First-principles data

[DFT-HSE06] YWN3 (No. 6), (001) biaxial strain, ε = +1.2%: computed band gap E_g = 1.6 eV
[rVV10] YGaI4 (No. 12) (remark: without LO-TO splitting): highest phonon wavenumber at q = 0 (without LO–TO splitting) = 170 cm^-1
[rMS-RPBEl] CaFeCoP2 (No. 119) (remark: doubtful: it relaxed to a cell whose proportions differ from the given one's by over 8%): density of states N(E) averaged over approximately E_F ± 0.2 eV = 0.397 states/eV per atom
[DFT-PBEsol] CaZn7S5Se3 (No. 156): CBM effective mass = 0.16 m_0
[optB86b-vdW] IrSnSe4 (No. 12), (100) biaxial strain, ε = -0.8%: density of states N(E) averaged over approximately E_F ± 0.2 eV = 0.654 states/eV per atom
[r²SCAN+D4] TeS2 (tellurium disulfide) (No. 5), (100) biaxial strain, ε = +1.2%: elastic strain energy = 1.176 meV per atom, ⟨σ_∥⟩ (tension positive) = 0.597 GPa
[LDA (VWN)] ordered Mg0.5Hg0.5Te (No. 115), (001) biaxial strain, ε = +1%: computed band gap E_g = 0.4 eV
[DFT (LDA)] ordered Zn2Sn0.5Si0.5O4 (No. 82): CBM effective mass = 0.26 m_0